1. tetragonal SrTiO$_3$ [I4/mcm, tetragonal], +0.75% equibiaxial strain in (001): PBEsol frequency of the lowest Γ-point optical mode (negative values denote imaginary frequencies) -111.6 cm⁻¹, relative permittivity ε$_r$ (electronic contribution, averaged over directions) 6.381, static refractive index n(0) averaged over directions 2.526 [experiment: unstrained SrTiO3 (Pm-3m): refractive index 2.49; unstrained SrTiO3 (perovskite, Pm-3m): electronic permittivity 5.2]
2. ordered Ga$_{0.75}$Al$_{0.25}$P [Cm, monoclinic], ε$_{biax}$ = +2% in the (010) plane, all other strains zero: MS2 (remark: doubtful) effective mass of electrons 0.35 m₀